Simulation summary

Formula & Symmetry & System & Theory & Remark & Result \\
\hline
CaMg2Ir & Cmcm & (010) surface, 10.2 Å film & r2SCAN+SOC & doubtful & DOS within ~0.2 eV of E$_{F}$ 0.487 states/eV per atom \\
TaRu$_{3}$ & P6$_{3}$/mmc, No. 194 & (0001) facet, 4.3 Å slab & PBEsol+DMFT & - & maximum PM-phase persistent d-shell moment 0.154 μB; highest instantaneous on-site magnetic moment of the d electrons 1.574 μB; quasiparticle mass enhancement factor m*/m$_{b}$ 1.156 \\